GGA-PBEsol predicts that a (100) slab of orthorhombic Ta3Pd (space group Cmmm) (film 3.4 angstroms in thickness) has a surface energy per unit area of 2.81 J/m2. r²SCAN predicts that a neutral Ni vacancy (VNi) in tetragonal WRhPtNi (space group I-4m2) (simulation box of 32 atoms) has an average outward movement of the atoms coordinating the defect site of -0.018 Å and a maximum host-atom displacement of 0.034 Å.